At the transition-state theory with Eckart tunneling on PBE0-D3(BJ)//ωB97X-D3(BJ) level, the gas-phase abstraction Nb((CH3)3CN)(N(CH3)2)3 + H → Nb(CH3C(CH2)(CH3)N)(N(CH3)2)3 + H2 (remark: not checked against measurements) shows a log10(k∞/cm³ molecule⁻¹ s⁻¹) at 100 °C of -14.1, a log10(k∞/cm³ molecule⁻¹ s⁻¹) at 200 °C of -13.3, a log10(k∞/cm³ molecule⁻¹ s⁻¹) at 300 °C of -12.8 and a log10(k∞/cm³ molecule⁻¹ s⁻¹) at 400 °C of -12.3. At the RPBE//rev-vdW-DF2 level, SiBr₂(ads) on Mo₅Si₃(110) with Si termination (remark: the same calculation in rev-vdW-DF2 missed its lab check) shows an adsorption energy (negative values indicate binding) of -1.80 eV and a formation energy taking HBr(g), SiH₄(g) and H₂(g) as reference states of -1.94 eV. According to a collision-limit estimate on CCSD(T)//PBE0-D3(BJ), the gas-phase reaction [CuI]2 → 2 CuI (remark: not checked against measurements) has a log10(k∞,max/s⁻¹) at 200 °C of -10.0, a log10(k∞,max/s⁻¹) at 300 °C of -5.3 and a log10(k∞,max/s⁻¹) at 400 °C of -2.0. According to r2SCAN meta-GGA, the fcc Cu(111) / 3 atomic planes of Ta-terminated rock-salt TaN(111) / hcp Ru(0001) junction (listed from the bottom up, matched at 13:9:12 surface cells, strained by up to 1.4%, each crystal's close-packed rows turned from the last one's by 14° then 30°) (remark: an idealized interface) has an interplanar separation across the lower Cu/TaN interface of 2.18 angstrom, a minimum Cu-N distance at the interface between the lower Cu and the TaN of 3.36 angstrom and a minimum Cu-Ta distance at the interface between the lower Cu and the TaN of 2.46 angstrom. At the r2SCAN+rVV10 level, one zinc atom on an unsupported, defect-free monolayer of GaS (where it lands, in a periodic sheet of 64 atoms) shows an ε_HOMO relative to E_vac on the atom's side of -5.98 eV and a LUMO energy relative to the vacuum level on the atom's side of -3.72 eV. At the CCSD(T)//ωB97X-D3(BJ) level, the gas-phase ligand-exchange reaction ZnCl₂ + AlH(CH₃)₂ → ZnHCl + Al(CH₃)₂Cl (remark: not checked against measurements) shows a molar reaction enthalpy ΔrH at T = 298 K of -56.5 kJ mol⁻¹. According to r2SCAN meta-GGA, the (312) twin boundary in rutile SnO2 (remark: a lower structure may exist; may depend on the cell's size) has a minimum O-O separation of 2.46 angstrom, a minimum O–Sn interatomic distance of 1.93 angstrom and a minimum Sn-Sn separation of 3.13 angstrom. According to rev-vdW-DF2, SiCl₃N(C(CH₃)(NCH₃))(CH₃)* → SiCl₂N(C(CH₃)(NCH₃))(CH₃)* + Cl* on the Co/Si-terminated CoSi(100) surface (remark: this method missed its lab check; DFT didn't follow the whole path) has a transition-state energy relative to the gas-phase reactant of -1.07 eV. At the r2SCAN meta-GGA level, a H interstitial adjacent to a vacant O site in ordered Hf₀.₅Zr₀.₅O₂ (space group Pc) (polar orthorhombic phase, Hf and Zr in alternate (001) planes, charge -2, at a 3-fold site of O, C1 symmetry, atom: the defect's H, with 2 Zr, 1 Hf and 2 O as neighbours) shows a single-atom spring constant k_max along the stiffest direction with all other atoms clamped of 9.26 eV/Å², an intermediate principal value of the onsite force-constant tensor Φii (all other atoms clamped) of 4.95 eV/Å², a minimum principal value of the onsite force-constant tensor Φii (all other atoms clamped) of 2.10 eV/Å² and a harmonic zero-point energy difference (H minus D) of 63 meV. At the LAK on r2SCAN geometries level, an In atom (bonded to 6 O; 3.71 Å from the defect) at interstitial H (charge -1; as H on metal; nearest metals In at 1.9 Å, In at 2.0 Å, In at 2.4 Å, Ga at 2.7 Å and Ga at 3.2 Å) in a-In-Ga-O (cation ratio In:Ga = 2:1) (remark: such values missed their lab check, which had only other elements; a learned potential made the glass; usually not the lowest form at this charge) shows a C_Q (e²qQ/h) of ¹¹⁵In of -202 MHz. According to ωB97M-V/C-PCM//B3LYP-D4, Si–Si bond rupture in aqueous medium with HF as the etching species (silicon represented by the cluster Si(OH)₃–SiH₃) (4 further explicit waters, etchant at 1 mol/L, associative path) (remark: this method missed its lab check) has a Gibbs free energy barrier at 25 °C (largest rise from the reactants or any preceding minimum) of 73.4 kJ mol⁻¹ and a log10 of the per-bond transition state theory rate in s⁻¹ at 25 °C in 1 M etchant of -0.1. At the ωB97M-V//ωB97X-D3(BJ) level, the removal of CO from gaseous Fe(CO)₂(NO) to leave Fe(CO)(NO) (remark: not checked against measurements; spin-contaminated) shows a bond dissociation energy (BDE) at 0 K of 1.10 eV. At the r2SCAN+rVV10//rev-vdW-DF2 level, the reaction Ni(NO)* → Ni* + NO* on Ni-terminated δ-Ni2Si(100) (axes b < a < c) (remark: the same calculation in rev-vdW-DF2 missed its lab check; an earlier saddle may be higher) shows an activation energy (Ea) relative to the adsorbed reactant state of 0.40 eV. At the r2SCAN+rVV10 level, Hf₀.₅Zr₀.₅O₂:Mg (6.25 cat%) in the monoclinic P21/c phase with compensating V_O on 3.12% of sites (clamped to the polar phase's (111) plane at 0% biaxial strain, in its own lowest orientation, one quasi-random Hf15Zr15Mg2O62 cell) (remark: the monoclinic phase is strongly distorted) shows an average Born effective charge of Mg of 2.26 e, an average Born effective charge of Hf of 5.15 e, an average Born effective charge of Zr of 5.25 e and an average Born effective charge of O of -2.59 e. According to LDA on rescaled PBEsol geometries, the step along [011] on the Al-ended (100) surface of AlRu (space group Pm-3m) (unreconstructed, one layer high, from the vicinal (6 -1 1) surface with terraces 12.6 Å wide, second lowest-energy edge termination in PBEsol at midway chemical potentials, whose least coordinated atom is Al with 4 neighbours, with 1 more Al atom per period than the crystal and its terraces would have) (remark: the same calculation in r2SCAN+rVV10 missed its lab check) has a step formation energy per period at chemical potentials midway between the elemental limits of 1848 meV, a step energy per unit length at chemical potentials midway between the pure-element limits of 441.2 meV/Å, a ruthenium-rich step-edge formation energy per repeat (μ_Ru at its pure-element value) of 2476 meV and an aluminum-rich step-edge formation energy per repeat (μ_Al at its pure-element value) of 1219 meV. At the a collision-limit estimate on ωB97M(2)//PBE0-D3(BJ) level, the gas-phase reaction TiF(OH)3 → Ti(OH)3 + F (remark: not checked against measurements) shows a log10(k∞,max/s⁻¹) at 200 °C of -44.3, a log10(k∞,max/s⁻¹) at 300 °C of -33.6 and a log10(k∞,max/s⁻¹) at 400 °C of -26.1. At the DFT (PBEsol) level, polar orthorhombic (Pca21) Hf0.5Zr0.5O2 with Y on 6.25% of the cation sites, Ce on 3.12% of the cation sites and compensating vacancies on 1.56% of the O sites (stress-free, one quasi-random Zr15Hf14Y2CeO63 cell) shows a unit-cell edge length a of 5.257 angstrom, a lattice parameter b of 5.063 angstrom and a c-axis length of 5.096 angstrom. According to r2SCAN+rVV10, the etch step *CoCl2 + *Cl → CoCl3(g) (the Co is an adatom, and takes Cl from the terrace) on Cl-covered Co(0001) (7.1 Cl atoms per nm² on the terrace) (0.84 nm² cell) has a zero-point energy correction to the activation barrier, measured from the initial state of the path of -0.01 eV. According to r2SCAN meta-GGA, O on N's site next to P on Si's site in β-Si3N4 (space group P63/m) (charge -2, on the N site with 3 Si at 1.73 Å) (remark: such values missed their lab check; the frozen core may make Si's shifts 10 to 20% too large) has an initial-state Si 2p core-level binding-energy shift relative to the perfect crystal (single atom 2.8 Å from the defect center, lower value of the 2 inequivalent sites at that distance) of -1.53 eV, a Si 2p BE(defective) − BE(pristine), initial state only, single atom, higher-valued of 2 kinds of site at 2.8 Å from the defect centre of -0.61 eV, a Si 2p EB(defective) − EB(pristine), initial state only, single atom, 3rd highest value of 3 kinds of site at 3.0 Å from the defect centre of -1.84 eV, a silicon 2p initial-state chemical shift in binding energy, referenced to the perfect lattice, for the atom with the 2nd highest value among 3 distinct kinds lying 3.0 Å from the centre of the defect of -1.27 eV, an initial-state Si 2p BE shift vs. pristine bulk (one atom at 3.0 Å from the defect center, highest-valued of 3 distinct environments there) of -0.61 eV and an initial-state ΔBE(Si 2p) vs. defect-free crystal (single atom at r = 3.2 Å from defect center) of -1.00 eV. According to r2SCAN meta-GGA, V_O near the a-Al₂O₃/a-In₃GaZn₂O₈ interface (0.4 Å into the amorphous In3GaZn2O8 from interface 1, total charge +1, reaction: H in the O vacancy → the vacancy + H on a nearby anion) (remark: one path at one site in one model; only H's modes are counted; not checked against measurements) has a ΔZPE of the forward barrier for H of -0.073 eV, a zero-point energy contribution to the forward reaction barrier for deuterium of -0.052 eV, a ZPVE correction to the reverse reaction barrier with H of -0.181 eV, a zero-point correction to the reverse barrier with deuterium of -0.128 eV, a zero-point energy correction to the reaction energy, with hydrogen of 0.107 eV and a difference in zero-point energy between products and reactants, with deuterium of 0.076 eV. At the LAK + a wind-force scattering model level, the jump of one host Al atom into a neighboring Al vacancy in NiAl₃ (space group Pnma) (2.83 Å jump with fractional vector 0, -0.39, 0, from the 8d Al site to an equivalent one) (remark: the same calculation in r2SCAN missed its lab check; its sign is often wrong in transition metals) shows an electron-wind parameter K = ρZ_wind for I ∥ jump vector, counted negative when the wind drives the atom along the electron flow of -40 μΩ cm. At the r2SCAN meta-GGA level, an O atom (neighbours Ga at 1.89 Å (which has 4 O), Zn at 1.89 Å (2 O), Zn at 1.97 Å (4 O); 3.33 Å from the defect) at an O vacancy (charge +1; the missing O was bonded to 2 In and 1 Zn; nearest metals Zn at 1.9 Å, In at 2.3 Å, In at 2.5 Å, Ga at 3.1 Å and Ga at 3.8 Å) in amorphous InGaZnO4 of low density (5.24 g/cm³) (remark: not checked against measurements; a learned potential made the glass; this form is never the stable one in HSE06) shows a Fermi contact coupling A_iso of ¹⁷O of -51.9 MHz, a ¹⁷O HFC tensor principal value of least magnitude of -42.9 MHz, an oxygen-17 principal hyperfine parameter A of intermediate magnitude of -44.2 MHz and a principal ¹⁷O hyperfine coupling constant of largest magnitude of -68.5 MHz. At the BEEF-vdW on rescaled rev-vdW-DF2 geometries level, the TaSi₂(10-12) slab with one B atom substituted at the Ta site 3.3 Å below its Si-terminated surface (B relaxes off the site) (remark: the same calculation in rev-vdW-DF2 missed its lab check on pure metals; metastable, as the impurity lies lower away from the site; reference state: metastable, as the impurity lies lower away from the site) shows a segregation energy relative to the equivalent site 4.2 Å below the surface (negative if this site is favored) of -0.99 eV. According to r2SCAN meta-GGA, the bcc Ta(110) / C11b MoSi2(110) junction (listed from the bottom up, matched at 7:3 surface cells, strained by up to 1.6%, each crystal's close-packed rows turned from the last one's by 6°) (remark: an idealized interface) has a Q_Bader/A of the lower Ta of 3.8 e/nm² and an areal net Bader charge of the upper MoSi₂ of -3.8 e/nm².